When Y$_{2}$PdZnAl$_{4}$ (Amm2) is calculated with HSE06 hybrid DFT, the density of states within about 0.2 eV of the Fermi level is 0.259 states/eV per atom.